DFT results

TASK on r2SCAN geometries gives InAs (F-43m) with Si on 1.56% of the As sites (2.8×10²⁰ cm⁻³) (periodic array of neutral dopants, at the undoped r2SCAN+rVV10 lattice, no spin-orbit coupling) (remark: not checked against measurements) a M_rms·V_cell for dopant scattering of holes (q = 0.45 Å⁻¹, states 0.17 eV from Ev) of 67 eV Å³.

r2SCAN meta-GGA gives Mo segregated at the Σ5 (210)[001] symmetric tilt grain boundary in bcc W (one segregated atom for every 0.90 nm² of boundary) (remark: only its sign was checked against measurements) a Rice-Wang change in cleavage work per impurity atom (negative when embrittling), impurity left in place on cleavage of -0.29 eV and a change in ideal work of separation per area, solute remaining where cleavage leaves it of -0.05 J/m^2.

r2SCAN ΔSCF gives a defect pair of O incorporated on the Se sublattice and O incorporated on the Se sublattice (O_Se–O_Se) in 2H-tungsten diselenide (2H polytype, at the measured lattice, charge 0, atom: W with 2 O at 2.07 Å and 4 Se at 2.53 to 2.54 Å, 2.1 Å from the defect) (remark: such values missed their lab check, which had only other elements) a binding-energy shift of the W 4f photoemission peak from its position in the defect-free material of 0.55 eV, an initial-state W 4f binding-energy shift with respect to the pristine crystal of 0.53 eV and a screening contribution to the W 4f binding-energy shift with respect to the pristine crystal of 0.02 eV.

r2SCAN+rVV10 gives the 13-cation-layer unsupported (110) slab of anatase TiO₂ (space group I41/amd) (before adsorption) (remark: not checked against measurements) a mean metal–ligand bond distance ⟨d⟩ in metal layer 1 numbered from the surface and averaged over the two faces of 1.812 Å, a mean metal–ligand bond distance ⟨d⟩ in metal layer 2 numbered from the surface and averaged over the two faces of 1.959 Å, a mean metal–ligand bond distance ⟨d⟩ in metal layer 3 numbered from the surface and averaged over the two faces of 1.930 Å, a mean metal–ligand bond distance ⟨d⟩ in metal layer 4 numbered from the surface and averaged over the two faces of 1.952 Å, a mean metal–ligand bond distance ⟨d⟩ in metal layer 5 numbered from the surface and averaged over the two faces of 1.940 Å and a mean metal–ligand bond distance ⟨d⟩ in metal layer 6 numbered from the surface and averaged over the two faces of 1.949 Å.